AlHMe2 adsorbed on Ru(0001), with a full layer of H in fcc hollows, 0.99 intact molecules per nm² | vdW-DF2 (remark: a bond of the surface opens) | shortest interfacial H-Ru bond, adsorbate H to substrate Ru: 1.72 Å